Formula  Space group  Method  Direction-averaged hole mass mh (harmonic mean) [m₀]
AlIn3Ga2N6  Amm2, #38  r2SCAN  0.539